DFT results

Calculations on Ca₃Y₂Cu₅O₁₀ (space group P4/mmm) with r2SCAN yield a density of 5.45 g/cm³, an energy above competing phases of 89 meV/atom, a cohesive energy of 5.28 eV/atom and a states at Fermi level of 0.13 per eV per atom.

With r2SCAN, we obtain for wurtz-stannite Ag₂CdGeS₄ a density of 4.78 g/cm³, an energy above competing phases of -10 meV/atom and a cohesive energy of 3.26 eV/atom. When it is measured, the density is 4.8334 g/cm³ (orthorhombic, Pmn2_1, X-ray density).

With r2SCAN, we obtain for boron nitride (space group Pm-3n) a density of 1.36 g/cm³, an energy above competing phases of 1497 meV/atom and a cohesive energy of 5.37 eV/atom. In the lab, BN (phase not stated) shows a density of 2.2 g/cm³ (293 K) and a cohesive energy of 6.68 eV per atom (bulk 3D crystal).

With r2SCAN, we obtain for Cs₂Cd₃Te₄ (space group Ibam) a density of 5.21 g/cm³, an energy above competing phases of -26 meV/atom and a cohesive energy of 2.41 eV/atom. Measurements on Cs2Cd3Te4 (phase not stated) find a density of 5.54 g/cm³.

Calculations on pyrochlore-type indium disilicate with r2SCAN yield a density of 6.30 g/cm³, an energy above competing phases of 113 meV/atom and a cohesive energy of 5.49 eV/atom. When In2Si2O7 (C2/m) is measured, the density is 5112 kg/m³.

With r2SCAN, we obtain for Zn₃SeS₂ (space group Cmc2₁) a density of 4.56 g/cm³, an energy above competing phases of 8 meV/atom and a cohesive energy of 3.07 eV/atom.

With r2SCAN, we obtain for LiSc2Ni2CuSn2 (space group R3m) a density of 6.88 g/cm³, an energy above competing phases of 41 meV/atom, a cohesive energy of 4.20 eV/atom and a states at Fermi level of 0.22 per eV per atom.

With r2SCAN, we obtain for Co₂Ni (space group I4/mmm) a density of 9.14 g/cm³, an energy above competing phases of 28 meV/atom, a cohesive energy of 4.67 eV/atom and a states at Fermi level of 0.77 per eV per atom.